Computed values

HSE predicts that the (100) surface of NbRuAu in Cmcm (7.6 Å film) has a WF of 4.06 eV.

HSE predicts that a Mo-on-Zr substitution (Mo(Zr)) in ordered Zr0.5Ti0.5Se2 in P2/m, #10 (1 in 4) has a density of states within about 0.4 eV of the Fermi energy of 0.157 states/eV per atom, a spin polarisation in the vicinity of the Fermi level of 47.78 %, a total spin magnetic moment of the cell of 2.237 μ_B and a largest on-site spin moment of 1.800 μ_B.

GGA-PBEsol gives a neutral N interstitial defect (N(i)) in La-Zn-In-Ga compound La2Zn4InGa3 in P-4m2, #115 (30-atom cell) a density of states within about 0.4 eV of the Fermi energy of 0.316 states/eV per atom.

MACE-MPA-0 (machine-learned potential) gives a neutral Sc vacancy defect (Vac(Sc)) in scandium iron silicide ScFe4Si2 in P42/mnm, #136 (28-atom cell, from the pure elements) a ΔEf of 3.77 eV.

HISS predicts that CoTeBr in C2/m has a calculated band gap of 1.41 eV.

LDA (VWN) gives the tantalum titanium niobium germanide TaTiNb4Ge4 in P4/m, #83 (remark: doubtful: it includes the strain energy of another functional's geometry) an energy of mixing ΔE_mix (reference states: TiNb2Ge2 and TaNb2Ge2, both in space group P4/mbm) of -3.126 meV per atom.

HLE17 gives AmP (americium phosphide) in Fm-3m, #225 a density of states within about 0.2 eV of the Fermi energy of 0.842 states/eV per atom, a ⟨vF⟩ of 3.970 10⁵ m/s, a spin polarisation in the vicinity of the Fermi level of 87.72 % and a largest on-site spin moment of 6.385 μ_B.

SOGGA gives Al3InN2P2 in P3m1, #156 a calculated band gap of 0.00 eV.

DFT-LDA gives a Ta-on-Hf substitution (Ta(Hf)) in AlB2-type hafnium diboride in P6/mmm, #191 (1 in 8) a density of states within about 0.4 eV of the Fermi energy of 0.138 states/eV per atom.

r²SCAN predicts that the Ca-Hg-Sn compound Ca2HgSn in Fm-3m, #225 has a length of lattice vector a of 7.641 Å, a ρ_calc of 5.947 g cm⁻³, a mean nearest-neighbour distance of 3.309 Å and a shortest interatomic distance of 3.309 Å.

DFT-LDA gives the (100) surface of platinum copper germanide Pt4Cu5Ge in P-1, #2 (8.5 Å film) a WF of 5.03 eV.

OFR2 gives Sn4S3SeTe4 in P3m1, #156 a density of states within about 0.4 eV of the Fermi energy of 0.295 states/eV per atom.

r²SCAN predicts that the (010) surface of LaNbO4 (lanthanum niobate) in P2/c, #13 (17.0 Å film) has an EA of 3.21 eV.

HSE predicts that the (101) surface of WGe2 (tungsten digermanide) in I4/mmm, #139 (12.3 Å film) has a calculated band gap of 0.00 eV.

PBEsol+D3(BJ) predicts that Sn3Si4C3 in P1, #1 has a density of states within about 0.4 eV of the Fermi energy of 0.205 states/eV per atom.

PET-OMat-S+D3(BJ) (machine-learned potential) predicts that Pt3Na3K3SbTe5 in P1, #1 (far pair) has a pairwise interaction energy ΔE_int (positive = repulsive) of -0.027 eV.